Calculated properties

When Ag3 Pt1 (I4/mmm, No. 139) is calculated with vdW-DF3-opt1, the density of states within about 0.2 eV of the Fermi energy is 0.295 states/eV per atom and the mean carrier speed at the Fermi energy is 9.197 10⁵ m/s.
We ran PBEsol on Gd1 In1 Ni1 Pd3 (R3m, No. 160) and found that its average volume per atom is 16.8 A^3/atom.
When Ge1 Pt1 Sn1 Ti6 (P-6, No. 174) is calculated with PBEsol, the calculated band gap is 0.00 eV.
We ran HSE06 on a neutral Si vacancy (site 2 of 6) in SnSi6C2Ge5 (P1) (28-atom cell) and found that its density of states within about 0.4 eV of the Fermi energy is 0.160 states/eV per atom.
When substitutional Cl on the O site in fluorite PuO2 (1 in 16) is calculated with PBEsol, the total spin magnetic moment of the cell is 33 μ_B and the largest atomic spin magnetic moment is 3.778 μ_B.
We ran r2SCAN on VN (I41md) (remark: doubtful: the gap is so narrow that the bands may be crossed or inverted) and found that its calculated minimum direct energy gap is 0.195 eV.
When Nb2 Ni9 Ti4 (Cm, No. 8) is calculated with r2SCAN, the Ti–neighbour distance averaged over the 12 closest atoms is 2.645 Å and the Nb–neighbour distance averaged over the 12 closest atoms is 2.656 Å.
When a (100)-oriented surface of Eu1 Ge3 Pt1 (I4mm, No. 107) (6.7 Å film) is calculated with SevenNet-l3i5 (machine-learned potential), the surface energy is 0.62 J/m^2.
When the (010) surface of In5P2As2Sb (Cm) (6.5 Å film) is calculated with HSE06, the VBM depth below vacuum is 5.33 eV.
When a (11-20)-oriented surface of Cd2 Mg1 Se3 (P-3m1, No. 164) (7.9 Å film) is calculated with PBEsol, the E_vac − E_CBM is 4.72 eV.
We ran HSE12s on a (101)-oriented surface of Ca1 Fe2 Si2 (I4/mmm, No. 139) (10.8 Å film) (remark: doubtful: it includes the strain energy of another functional's geometry) and found that its surface energy is 1.54 J/m^2.
When a 2D sheet of ordered ZrS0.5Se0.5Te (Pm, No. 6) (1 layer) is calculated with N12 (remark: doubtful), the work function Φ is 4.52 eV.
When substitutional In on the Zn site (site 3 of 3) in Pd4 Sr2 Zn5 (Fmmm, No. 69) (1 in 15) is calculated with r2SCAN+rVV10, the density of states within about 0.4 eV of the Fermi energy is 0.351 states/eV per atom.
When the neutral F vacancy in Bi1 Cs1 F6 Hg1 (P312, No. 149) (27-atom cell, from the pure elements) is calculated with LDA (remark: doubtful: it includes the strain energy of another functional's geometry), the E_f is 4.67 eV.
We ran r2SCAN on substitutional Na on the K site in B1 K1 S2 (R-3c, No. 167) (1 in 6) and found that its energy of substitution is 0.49 eV.
When a (10-10)-oriented surface of As2 La2 Pt1 (P63/mmc, No. 194) (3.8 Å film) is calculated with HSE06, the VBM depth below vacuum is 2.97 eV.